DFT results

1. dehydrated amorphous SiO2 with 1.4 free OH groups per nm² and strained, exposed Si atoms, SiH3Cl adsorbed, lateral cell area: 1.45 nm²: transition-state theory on rev-vdW-DF2//r²SCAN+rVV10 (remark: not checked against measurements; one patch of a glass that a learned potential made; the slab has a lower form) Arrhenius activation energy of molecular desorption (250 °C) 0.31 eV, log10 of the rate constant of molecular desorption in s⁻¹ (150 °C) 12.0, log10 of the rate constant of molecular desorption in s⁻¹ (250 °C) 12.8
2. HfN (space group Fm-3m), interstitial F, most stable site, F next to 4 Hf and 4 N, F taken from HF with release of H2: PBEsol on rescaled r²SCAN geometries (remark: not checked against measurements) solution energy (without zero-point energy) 3.36 eV, solution energy (with zero-point energy from r2SCAN) 3.35 eV
3. system of two uncharged Ne atoms in free space, lowest electronic state found, interaction energy divided by the bare nuclear Coulomb repulsion: scalar-relativistic r²SCAN (remark: this method missed its lab check on noble gases' repulsion below 80 eV) screening function (2.4 Å apart) 4.9e-05, screening function (2.6 Å apart) 2.88e-06
4. initially bare GaAs(110), after adsorbing 3.0 Cl per nm², 1.35 nm² cell: HSE06//r²SCAN+rVV10 (remark: a rebuilt layer, which a real surface needn't reach; r2SCAN+rVV10 missed its lab check on level shifts) highest occupied level of the slab (relative to vacuum) -6.03 eV, lowest unoccupied level of the slab (relative to vacuum) -4.43 eV
5. HexSH adsorbed on Si(100)-(2×1), with one Cl on each dimer atom, adsorbed as the whole molecule, 0.85 per square nanometre: r²SCAN+rVV10 deformation energy of the surface 0.00 eV, deformation energy of the adsorbate 0.01 eV, interaction energy of the deformed adsorbate and surface -0.42 eV, nonlocal dispersion term of the adsorption energy -0.33 eV
6. surface dissociation step AlI2* + * → AlI* + I* on Al/Co-terminated CoAl(110): harmonic transition-state theory on RPBE//rev-vdW-DF2 log10 of the backward rate constant in s⁻¹ (300 °C, per site at unit coverages) 9.6
7. B31 NiSi, substitutional nitrogen on the silicon site (N_Si): PBEsol (remark: not checked against measurements) change in formation energy at a hydrostatic volume change of -1.5% -80 meV, change in formation energy at a hydrostatic volume change of +1.5% 71 meV, change in formation energy at -2% biaxial strain in the (001) plane -287 meV, change in formation energy at +2% biaxial strain in the (001) plane 173 meV, change in formation energy at -1% strain under uniaxial stress along [100] -13 meV, change in formation energy at +1% strain under uniaxial stress along [100] 7 meV
8. gas-phase ion-pair formation e⁻ + SiMe3(NHSiMe3) → SiMe2(NHSiMe3)⁺ + CH3⁻ + e⁻: CCSD(T)//ωB97X-D3(BJ) (remark: not checked against measurements) thermochemical threshold energy at 0 K 9.33 eV
9. the reaction SiCl* → Cl* + Si* on Si-terminated Mo5Si3(110): rev-vdW-DF2 (remark: the saddle is mainly another motion than the bond's breaking) Si-Cl distance in the transition state (breaking bond) 2.17 Å, magnitude of the transition state's imaginary frequency (rigid slab) 37 cm-1, net Bader charge on the adsorbate in the transition state -0.14 e, zero-point correction to the forward barrier -0.02 eV
10. corundum (Al2O3), phosphorus in an interstitial position (P_i), +3 charge state, 1 × 10²⁰ defects per cm³, excluding scattering by free carriers, isotropic average: r²SCAN + T-matrix and Boltzmann transport (remark: this method missed its lab check on dopants that give free carriers; the defect's scattering is probably a little low) lattice thermal conductivity at 300 K (with only the defect's force-constant change, as if it had no mass) 27.7 W/(m K)
11. gaseous SiCl2I, name: dichloroiodosilyl radical: r²SCAN-D4//ωB97X-D3(BJ) (remark: not checked against measurements) vertical ionization energy 8.69 eV, vertical electron affinity 1.86 eV, adiabatic electron affinity 2.85 eV, anion vertical detachment energy 3.48 eV
12. orthorhombic Al2Ti (space group Cmmm), aluminum vacancy (V_Al), axes labelled so that a is shorter than b: PBEsol + transition-state theory with r²SCAN vibrations (remark: the same calculation in r2SCAN missed its lab check on diffusion in compounds) log10 of the defect's own diffusion coefficient in cm²/s at 300 °C (along b) -14.7
13. tetragonal GeO2, substitutional copper on the germanium site (Cu_Ge), charge -1, spin 1, about D2h symmetry, nucleus: O with 3 Ge at 1.89 Å, 4.35 Å from the atom with the most spin, mean of 2 alike: HSE06 net p spin on the atom (in its PAW sphere) 0.011 electrons
14. non-crystalline InGaZnO4 formed by cooling at 3 kelvin per picosecond, O atom (bonded to 3 In and 1 Ga at 1.90 to 2.27 Å), defect-free, melt-quenched sample 3: LAK on r²SCAN geometries (remark: such values missed their lab check; a learned potential made the glass) quadrupole coupling C_Q of ¹⁷O -2.78 MHz
15. methyl-terminated OSG (SiCOH) with Me/Si ≈ 0.33 (Si30C10O55H30 cell), reaction Si-CH3 + NH3 → Si-NH2 + CH4 of one molecule with one Si-CH3 bond, one bond chosen as representative, 1.83 Å long, coordination 3 O + 1 C at the attacked Si and 3 H + 1 Si at the leaving C, angles to the bond at that C 109°, 111°, 112°: r²SCAN+rVV10 (remark: the glass is a bond-switching model) zero-point correction to the energy of the molecule beside the bond before it reacts (relative to the free gas and the empty glass) 0.05 eV, zero-point correction to the transition-state energy (relative to the free gas and the empty glass) -0.05 eV, zero-point correction to the reaction energy (from the free gas and the empty glass, with the by-product removed to the gas) -0.01 eV
16. HCl on O/Mo(110) at an O precoverage of 10.7 atoms/nm², simulation cell of 1.12 nm² in the surface plane: optB88-vdW//rev-vdW-DF2 (remark: the same calculation in rev-vdW-DF2 missed its lab check on clean surfaces; an adsorbed state may be short-lived; the layer has a lower arrangement that the search missed) adsorption energy (negative if bound) -0.53 eV
17. SiClF2* on the Si-terminated hexagonal MoSi2(10-11) surface: optB88-vdW//rev-vdW-DF2 (remark: the same calculation in rev-vdW-DF2 missed its lab check; some starts fell apart, so it may be short-lived) formation energy (against HF(g), SiH4(g), HCl(g) and H2(g)) -4.13 eV
18. Hf4Al3 (space group P6/mmm), r2SCAN structure: r²SCAN + SOC mean Fermi velocity 5.39 ×10⁵ m/s
19. bare Ru(0001) surface, surface Ru atom (bonded to 9 Ru, and to S of the adsorbate; level with the adsorbate-free surface's top heavy atom; one of 2 alike) beside reacted BuSH (split into C4H9S (on Ru) and H (on Ru)), adsorbate coverage of 0.99 per nm²: r²SCAN on r²SCAN+rVV10 geometries (remark: other products may be lower) Bader charge of Ru (ground state) 0.04 e, Bader charge of Ru (with the core hole, counting its charge) -0.24 e
20. gaseous ReF, name: rhenium monofluoride: ωB97M-V//ωB97X-D3(BJ) (remark: a ground state's spin is unsure) change in the cation's energy on relaxing from the neutral's geometry -0.02 eV, change in the anion's energy on relaxing from the neutral's geometry -0.30 eV
21. amorphous 2:1:2 indium-gallium-zinc oxide, O atom (bonded to 2 In and 1 Zn; to 2 In and 2 Zn without the defect; 2.90 Å from the defect) at interstitial H (charge -1; as H on metal; nearest metals Zn at 1.5 Å, Zn at 1.9 Å, Zn at 2.3 Å, In at 2.7 Å and Zn at 3.3 Å): HSE06 on r²SCAN geometries (remark: such values missed their lab check; a learned potential made the glass; usually not the lowest form at this charge; includes a lasting rearrangement of the glass) quadrupole coupling C_Q of ¹⁷O 3.62 MHz
22. an O vacancy with added S near the interface of amorphous SiO2 on amorphous InGaZnO4 (model 2), 1.7 Å into the amorphous SiO2 from interface 1: HISS (remark: one site in one model; includes a wider rearrangement of the stack; not checked against measurements) binding energy (positive if bound) relative to a free S atom (charge +2 before and after) 3.51 eV, binding energy (positive if bound) relative to a free S atom (Fermi level at the VBM of amorphous InGaZnO4) 3.51 eV, binding energy (positive if bound) relative to a free S atom (Fermi level at mid-gap of amorphous InGaZnO4) 3.51 eV
23. M-phase (P21/c) ZrO2 (100) film with 6 layers of metal ions and vacuum on both sides, bare 1×2 slab: r²SCAN+rVV10 (remark: not checked against measurements; the k-mesh can miss a band edge) electron affinity (from the bulk band edge, mean of both faces) 3.64 eV
24. an O vacancy holding one H in amorphous In-Ga-Zn oxide (In:Ga:Zn = 3:1:2), charge +1, with H bonded to Zn at 1.91 Å, In at 1.94 Å, and 2.63 Å from the nearest O: r2SCAN (remark: a learned potential made the glass; this method's wavenumbers just missed their lab check) highest harmonic wavenumber of H 1246 cm-1, Bader charge of H -0.50 e